According to optB86b-vdW, a 5-layer WSe2 slab with the stacking sequence AbA-CaC-AcA-CbC-BcB (anion positions in capital letters, lowest atomic plane first) (remark: not checked against measurements; sensitive to the choice of valence shells) has an interlayer binding energy per van der Waals gap of 25.13 meV/Å². At the r2SCAN+rVV10 level, a 5-layer stack of InSe in AbbA CaaC BccB CaaC AbbA stacking (anion positions in capital letters, lowest atomic plane first) (remark: not checked against measurements) shows an interlayer binding energy per van der Waals gap of 14.89 meV/Å², a dipole potential step (upper vacuum relative to lower vacuum) of 0.0 mV and a 2D electric polarization along the upward surface normal of 0.000 pC/m.